Calculated properties

crystal & symmetry & theory & calculated smallest direct gap [eV] \\
\hline
monoclinic ordered Sn₀.₂₅Si₀.₇₅O₂ & C2/m, monoclinic & hybrid DFT (HSE06) & 5.452 \\